Calculated properties

Compound	Symmetry	Case	Method	Remark	Result
NaCl-type tin antimonide	-	under uniaxial strain of -1% in the [111] direction	GGA-PBE	-	E_strained − E_unstrained 0.427 meV per atom
zinc-blende CdTe	F-43m	+2% biaxial strain in the (111) plane	r²SCAN	-	E_strained − E_unstrained 5.745 meV per atom; average in-plane stress (tensile positive) 1.387 GPa
LaAlTa2S8	Cm	-3% (001) biaxial strain, out-of-plane dimension fixed	r²SCAN	doubtful: it includes the strain energy of another functional's geometry	E_strained − E_unstrained 13.24 meV per atom
ordered W0.5Mo0.5O3	P4cc	under uniaxial strain of -0.75% in the [001] direction	SevenNet-0 (machine-learned potential)	-	E_strained − E_unstrained 0.385 meV per atom; σ (uniaxial, tension positive) -1.181 GPa
ordered K0.5Na0.5H	P4/mmm	+4.5% shear, axes [110] and [001]	BLYP+D3(BJ)	-	E_strained − E_unstrained 1.580 meV per atom; τ_shear 0.663 GPa
HfPtS2Se2	Pm	+2.25% shear, axes [010] and [100]	PET-OMAD-S+D3(BJ) (machine-learned potential)	-	E_strained − E_unstrained 0.848 meV per atom; τ_shear 0.584 GPa
In3P2Sb	P3m1	(0001) in-plane biaxial strain of -2%	PET-OMAD-S (machine-learned potential)	-	E_strained − E_unstrained 7.661 meV per atom; average in-plane stress (tensile positive) -2.209 GPa
LaZn2Pt3	Cmmm	+1.6% [010] uniaxial strain, lateral dimensions fixed	PET-OMat-S (machine-learned potential)	-	E_strained − E_unstrained 2.428 meV per atom; σ (uniaxial, tension positive) 2.576 GPa
YLuSi2O7	C2	under uniaxial strain of +1.5% in the [010] direction	GGA-PBEsol	-	E_strained − E_unstrained 0.900 meV per atom; σ (uniaxial, tension positive) 1.684 GPa
ordered Cd0.5Zn0.5O	P-4m2	+2.4% (001) biaxial strain, out-of-plane dimension fixed	LDA	-	E_strained − E_unstrained 12.47 meV per atom; average in-plane stress (tensile positive) 6.054 GPa
PbO (lead(II) oxide)	Pmn21	(010) in-plane biaxial strain of +0.75%	rev-vdW-DF2	-	E_strained − E_unstrained 0.274 meV per atom; average in-plane stress (tensile positive) 0.490 GPa
PbZrBr6	-	nanosheet, strained -1.5% along both in-plane axes	PET-OMAD-S (machine-learned potential)	-	E_strained − E_unstrained 1.203 meV per atom; average in-plane stress σ_2D (+ tensile, − compressive) -0.221 N/m
GaAlO3	R-3	(0001) in-plane biaxial strain of -0.8%	GGA-PBE	-	E_strained − E_unstrained 1.850 meV per atom; average in-plane stress (tensile positive) -3.999 GPa
CaMgZn4As4	P2/m	+2.25% shear strain between [100] and [010]	GGA-PBEsol	-	E_strained − E_unstrained 0.697 meV per atom; τ_shear 0.511 GPa
In4GaAlN6	P3m1	under uniaxial strain of +2% in the [11-20] direction	PET-OMat-S (machine-learned potential)	-	E_strained − E_unstrained 3.104 meV per atom; σ (uniaxial, tension positive) 3.376 GPa
CsAlO2	Fd-3m	+2% biaxial strain in the (001) plane, other dimensions held	PET-OMat-S (machine-learned potential)	-	E_strained − E_unstrained 8.207 meV per atom; average in-plane stress (tensile positive) 3.734 GPa